First-principles data

At the MACE-MPA-0 (machine-learned potential) level, Na2K2HCl3 (I4/mmm) (remark: doubtful: the cell and its end members may not have kept one structure) shows an E$_{mix}$ (ref. NaKCl$_2$ and NaKH$_2$, both P4/mmm) of 23.77 meV atom⁻¹.